{"formula": "tetragonal Na2TeO4 (disodium tellurate)", "sg": "I-42m, #121", "xc": "r2SCAN+D3(BJ)-ATM", "static dielectric constant ε_0": 4}
{"formula": "B2 RhAl", "sg": "Pm-3m", "xc": "rev-vdW-DF2", "N(E) within ~0.2 eV of E_F [states/eV per atom]": 0.309, "Fermi velocity averaged over the Fermi surface [10⁵ m/s]": 5.210}
{"formula": "trigonal C3 Nb1 Ta5", "sg": "P3m1, #156", "xc": "AM05", "N(E) within ~0.2 eV of E_F [states/eV per atom]": 0.247}
{"formula": "tetragonal Ge1 O8 Ti3", "sg": "P-4m2, #115", "xc": "PBEsol", "E_form [eV atom⁻¹]": -2.8}
{"formula": "orthorhombic Hf3 Ir6 Mg2 Mn1", "sg": "Immm, #71", "xc": "vdW-DF", "N(E) within ~0.4 eV of E_F [states/eV per atom]": 0.320, "DOS spin polarization near E_F [%]": 0.12, "highest spin magnetic moment among all atomic sites [Bohr magnetons]": 3.831}
{"formula": "LiTaF6", "sg": "C2/m", "xc": "r2SCAN+D3(BJ)", "static dielectric constant ε_0": 6}
{"formula": "tetragonal Be1 Ge1 Hg1 Te4", "sg": "I-4, #82", "xc": "WC", "cell volume per atom [Å³/atom]": 29}
{"formula": "tetragonal Hg1 Mg2 Se5 Zn2", "sg": "I-4m2, #119", "case": "2 GPa", "xc": "r2SCAN", "cell volume per atom [Å³/atom]": 25}
{"formula": "GaAl2In2BAs6", "sg": "Cm", "xc": "PET-OMat-S+D3(BJ) (machine-learned potential)", "B_0 [GPa]": 69}
{"formula": "rhombohedral Mg1 S1 Te3 Zn3", "sg": "R3m, #160", "case": "same cell size and shape as CdZn3STe3", "xc": "TPSSh", "calculated band gap [eV]": 1.9}
{"formula": "trigonal Cs1 Te1 Tl1", "sg": "P3m1, #156", "xc": "PBEsol", "cell volume per atom [Å³/atom]": 44}
{"formula": "NaMgAu2In2", "sg": "P-3m1", "xc": "PET-MAD-S 1.6 (machine-learned potential)", "B_0 [GPa]": 48}
{"formula": "trigonal Cd1 Hg1 S2", "sg": "P3m1, #156", "case": "(4,4) superlattice", "xc": "Stillinger-Weber (force field)", "cell volume per atom [Å³/atom]": 25}
{"formula": "tetragonal Ca1 Ge1 Zn1", "sg": "P4/nmm, #129", "xc": "HSEsol", "N(E) within ~0.2 eV of E_F [states/eV per atom]": 0.179}
{"formula": "InAl7As5P3", "sg": "R3m", "xc": "r2SCAN", "cell volume per atom [Å³/atom]": 23}
{"formula": "monoclinic As1 Au1 K1 Rb1", "sg": "P2_1/m, #11", "case": "-0.75% equibiaxial strain in (010)", "xc": "r2SCAN", "longest Rb–neighbour distance in the first coordination sphere [Å]": 4.273, "lattice strain Δd/d_0 of the (010) planes [%]": 0.772}